DFT results

At the PBE0 level, NiSe6IBr (P1) (remark: doubtful: it includes the strain energy of another functional's geometry) shows a mixing enthalpy with respect to P-1 NiSe6Br2 and P-1 NiSe6I2 of 1.809 meV atom⁻¹.